Calculated properties

| Compound | Space group | Method | Result | experiment |
|---|---|---|---|---|
| rock-salt CsF | Fm-3m | r2SCAN+rVV10 | D_calc 4.78 g/cm^3; formation energy ΔEcp relative to the most competing phases -358 meV per atom; crystal binding energy relative to isolated atoms 3.74 eV per atom | density = 4.5 g/cm³ (B1), cohesive energy = 711 kJ/mol (heats of formation) |
| orthorhombic K2CuNiO4 | Pmn21 | r2SCAN+U | incompressibility 41 GPa | - |
| Li4Sr4Sb3As | P63/mmc | r2SCAN | D_calc 4.17 g/cm^3; formation energy ΔEcp relative to the most competing phases 17 meV per atom; crystal binding energy relative to isolated atoms 3.14 eV per atom | - |
| ScAlO3 perovskite | Pnma | QSGW | minimum direct band gap (QSGW) 9.20 eV | - |